Sr₃PbSe₄ [No. 123], +1% biaxial strain in the (001) plane, other dimensions held | TASK | computed minimum direct band gap: 2.329 eV
Rb₂GaF₅ [No. 123] | HISS (remark: doubtful) | directionally averaged hole effective mass (harmonic mean): 5.727 m_e